Simulation summary

non-SCC DFTB+LJ (tight binding) run on (110)-oriented BN surface [F-43m], thickness t = 12.8 Å finished: γ_surf = 1.7 J/m^2
HSE06@PBE run on Ge2BiSb3Te8 [Pm] (remark: doubtful: the step to a band edge, which was taken from another method's bands, may not hold here) finished: calculated Eg (direct) = 0.487 eV